Simulation summary

Within r²SCAN+rVV10, Na substituting for Ba in Ba3NiO4 (space group R-3c) (1 in 12) is found to have a substitution energy of 3.39 eV.

Within HSE06, GaInAs2 (010) (space group Amm2) (8.2 Å slab) is found to have a density of states within about 0.2 eV of the Fermi level of 0.289 states/eV per atom.

Within rVV10, a sheet of InSbSe3 (space group P3m1) (3 layers) is found to have a cleavage energy of 0.41 J/m².

The (100) surface of LaYbO3 (space group Pnma) (6.0 Å film) was studied in MACE-MPA-0 (machine-learned potential), where its surface energy equals 0.64 J/m².

As substituting for Si in La2Ni2GeSi (space group P4mm) (1 in 4) was studied in BEEF-vdW, where its substitution energy equals -0.66 eV.

Within LDA, a free-standing 2D crystal of disodium hexachloropalladate (space group R-3) (1L) is found to have an electron affinity of 6.12 eV.

Within HSE06, a neutral vacant zirconium site (13-fold site) in NbZr2 (space group P4/nmm) (cell size N_atoms = 24) is found to have a density of states within about 0.4 eV of the Fermi level of 1.094 states/eV per atom.

The (11-20) surface of Co3Ni (space group R-3m) (6.1 Å film) was studied in r²SCAN, where its net moment equals 1.60 μB per atom.

Within TM, Mo2MgSi2 (100) (space group P4/mbm) (6.6 Å slab) is found to have a work function of 4.31 eV.

Within BEEF-vdW, silver on the zinc site in ZnFe4Ti (space group F-43m) (sublattice concentration 1/4) (remark: doubtful) is found to have a density of states within about 0.4 eV of the Fermi level of 0.903 states/eV per atom, a spin polarisation near the Fermi level of -20.00 %, a net spin moment of the cell of 25.68 μB and a largest spin moment on one atom of 1.938 μB.

SnCdK2S4 (100) (space group C2) (7.1 Å slab) was studied in mBEEF, where its ionization potential equals 6.00 eV.

The (101) surface of MgZr4Cu (space group P4/mmm) (12.1 Å film) was studied in HSE06 (remark: doubtful: it includes the strain energy of another functional's geometry), where its surface energy equals 1.82 J/m².

Within SCAN+rVV10, the (010) surface of PtSbSe (space group Pmn21) (10.3 Å film) is found to have a theoretical band gap of 0.00 eV.

A neutral vacant platinum site (next to 10 Mo and 2 W) in Pt3Mo8W (space group P2/m) (cell size N_atoms = 24) was studied in HSE06, where its density of states within about 0.4 eV of the Fermi level equals 0.713 states/eV per atom.

Within TASK, ZrHf2C2N (space group P-3m1) is found to have a density of states within about 0.2 eV of the Fermi level of 0.141 states/eV per atom.

Within r²SCAN, Zr2Co2Sn (space group Cmmm) is found to have an energy of formation of -0.35 eV per atom.

Within SOGGA11, Ag substituting for Ta in D022 TaPd3 (space group I4/mmm) (1 in 9) is found to have a density of states within about 0.4 eV of the Fermi level of 0.458 states/eV per atom.

Within vdW-DF-cx, Zr3MgN4 (space group I4/mmm) is found to have a density of states within about 0.2 eV of the Fermi level of 0.221 states/eV per atom.

Within BEEF-vdW, HT-PtTiGe (001) (space group Pnma) (15.0 Å slab) is found to have a density of states within about 0.2 eV of the Fermi level of 0.622 states/eV per atom.

Within MACE-MPA-0 (machine-learned potential), Al4CoTi (010) (space group Amm2) (9.8 Å slab) is found to have a surface energy of 1.49 J/m².

Al3PdCa3Ge2 (10-10) (space group P-62m) (18.0 Å slab) was studied in TASK, where its work function equals 2.52 eV.

CoRu2 (0001) (space group P-3m1) (18.9 Å slab) was studied in optB88-vdW, where its net moment equals 0.28 μB per atom.

AlCo2Fe2 (10-11) (space group R-3m) (9.9 Å slab) was studied in r²SCAN, where its density of states within about 0.2 eV of the Fermi level equals 0.455 states/eV per atom, its spin polarisation near the Fermi level equals -37.85 % and its largest spin moment on one atom equals 3.035 μB.

Within TM, a neutral vacant hafnium site (site 1 of 2) in NbHf4C5 (space group C2/m) (cell size N_atoms = 30) is found to have a density of states within about 0.4 eV of the Fermi level of 0.338 states/eV per atom.